With DFT (PBEsol), we obtain for YAP (YAlO3) (+2% isotropic strain within the (100) plane) a calculated E_g (direct) of 5.502 eV.

With SCAN+rVV10, we obtain for CuIn4AlTe8 in P-42m (remark: doubtful: it includes the strain energy of another functional's geometry) an enthalpy of formation of -0.35 eV per atom.